Simulation summary

V₄N₃ (I4/mmm), Fe_{V} center (5-fold site), 1 of 20 replaced / MACE-MPA-0 (machine-learned potential) / energy of substitution: 2.13 eV
Pd2B (Pnnm), Ga substituting for Pd, 1 in 16 / r2SCAN / energy of substitution: 1.45 eV
Mg₃RhAg (C2/c), Li_{Mg} center (next to 2 Ag, 9 Mg and 3 Rh), 1 of 18 replaced / rev-vdW-DF2 (remark: doubtful: it includes the strain energy of another functional's geometry) / energy of substitution: -0.03 eV
cubic AlSb, Cl_{Sb} center, 1 of 16 replaced / PBEsol / energy of substitution: 1.26 eV
LaPt₂Ag₃ (P6/mmm), Y_{La} center, 1 of 6 replaced / PBEsol / energy of substitution: 0.30 eV
Zr2TiC (P-6m2), P substituting for C, 1 in 8 / r2SCAN / energy of substitution: 0.20 eV
Nb₃WCr₈ (P3m1), vanadium replacing Nb (next to 12 Cr, 3 Nb and 1 W), 1 of 9 replaced / HSE06 / energy of substitution: 0.32 eV
TaWGe (P31m), Mo_{Ta} center, 1 of 9 replaced / r²SCAN+SOC (remark: doubtful: it includes the strain energy of another functional's geometry) / energy of substitution: 0.98 eV
HfPt₉Zn₂ (P4/mmm), Au_{Pt} center (site 3 of 4), 1 of 18 replaced / PBEsol / energy of substitution: 0.26 eV
Ti₅Pt₃ (P4̄m2), Cu_{Pt} center (12-fold site), 1 of 12 replaced / MACE-MPA-0 (machine-learned potential) / energy of substitution: 1.94 eV
IrGe₄ (P3₁21), Ag_{Ir} center, 1 of 6 replaced / r2SCAN / energy of substitution: 2.73 eV
Ta₄NbW₅ (P4/mmm), Hf_{Nb} center, 1 of 4 replaced / r2SCAN / energy of substitution: 0.65 eV
InGa₇P₆Sb₂ (Pm), Ge_{Sb} center (next to 3 Ga and 1 In), 1 of 4 replaced / MACE-MPA-0+D3(BJ) (machine-learned potential) / energy of substitution: 0.10 eV
MgZnSi2P4 (I-4), Sn substituting for P, 1 in 16 / LDA (remark: doubtful: it includes the strain energy of another functional's geometry) / energy of substitution: 2.23 eV
Zr₂TaNb₃N₆ (Pm), P_{N} center (next to 3 Nb and 3 Zr), 1 of 12 replaced / MACE-MPA-0 (machine-learned potential) / energy of substitution: 2.52 eV
In2Ga4Te3S3, Sb substituting for Te (next to 3 Ga) in a sheet, 1 in 9 / PET-MAD-S 1.6 (machine-learned potential) / energy of substitution: 0.90 eV